According to PBE, tetragonal Sr2MnSnO6 (I4/m) has a net moment of 0.30 μB/atom.

According to PBE, hexagonal Sm3NiGaS7 (P63) has a volume of 21.3 Å³/atom.

According to r2SCAN, trigonal InGa2SbBi2 (P3m1) (+0.75% biaxial strain in the (0001) plane) has a lattice constant a of 4.578 Å, a lattice constant c of 11.07 Å, a density of 6.564 g/cm³, a mean distance to the nearest neighbour of 2.739 Å, a shortest distance from Bi to its first shell of neighbours of 2.750 Å and a longest distance from Bi to its first shell of neighbours of 2.921 Å.

At the r2SCAN level, B33 ZrNi (Cmcm) shows a theoretical band gap of 0.00 eV. In experiments on ZrNi (Cmcm), the band gap is 0 eV (CrB type, a metal, no gap).

At the LDA level, a 2D slab of CaH2O2 shows an electron affinity of 0.73 eV.

At the PBEsol level, B2SbAs (P-4m2) shows an elastic Debye temperature of 549.1 K.

According to r2SCAN, monoclinic Cu5CoSbO6 (Cc) has a largest spin moment on one atom of 2.660 μB.

According to PBEsol, cubic InFeO3 (Pm-3m) has a density of states within about 0.2 eV of the Fermi level of 0.440 states/eV per atom, a spin polarisation near the Fermi level of -51.25 % and a largest spin moment on one atom of 2.343 μB.

According to PBE+D4, orthorhombic KAlSTe (Pmm2) (at 4.5 GPa) has a density of states within about 0.2 eV of the Fermi level of 0.055 states/eV per atom.

According to PBE, tetragonal Mg2CdZnO4 (P4mm) has an energy of formation of -1.86 eV/atom.

At the LDA+SOC level, NbN (Fm-3m) shows a density of states within about 0.2 eV of the Fermi level of 0.436 states/eV per atom and a mean Fermi velocity of 8.896 10⁵ m/s.

At the rigid-ion Morse (force field) level, tetragonal MgZnO2 (P-4m2) (at 15 GPa) shows a volume of 9.8 Å³/atom.

At the MACE-MPA-0 (machine-learned potential) level, Tl3I2Br (P-6m2) shows a bulk modulus of 14 GPa.

According to WC, monoclinic IrNi3Si4 (Pm) has a density of states within about 0.2 eV of the Fermi level of 0.275 states/eV per atom.

According to PBE0@PBE, Ca3AsBr3 (Pm-3m) (on the lattice of Ca3AsCl3) has a theoretical band gap of 3.06 eV.

According to r2SCAN, LiNbS3 (R-3c) (remark: doubtful) has a density of states within about 0.2 eV of the Fermi level of 0.060 states/eV per atom.

At the LDA level, rhombohedral Ru2PtNiAl4 (R-3m) shows a theoretical band gap of 0.00 eV.

According to r²SCAN+D3(BJ), CuBr-IV (+2.25% biaxial strain in the (001) plane) has an energy relative to the unstrained cell of 2.463 meV/atom and a mean in-plane stress, positive in tension of 0.898 GPa.

According to LDA, trigonal Pb4HgSnSe6 (P-3m1) (remark: doubtful: it includes the strain energy of another functional's geometry) has an energy of formation of -0.50 eV/atom.

According to PET-OMat-S (machine-learned potential), hexagonal IrRhCu6 (P-6m2) has a bulk modulus of 170 GPa.

According to revPBE, La2CoCuSb4 (P-4m2) has a density of states within about 0.2 eV of the Fermi level of 0.701 states/eV per atom, a spin polarisation near the Fermi level of -41.14 % and a largest spin moment on one atom of 1.359 μB.

According to PBE, orthorhombic BC2N (P2221) (-0.8% biaxial strain in the (010) plane) (remark: without LO-TO splitting) has a top optical phonon of 1240 cm-1.

At the PBEsol level, monoclinic LiAg3Ir2O6 (C2/m) (-3% uniaxial strain along [010], other dimensions held) shows a net moment of 0.00 μB/atom.

According to HSE06@PBE, a 2D slab of As2Te3 has a theoretical band gap of 1.37 eV.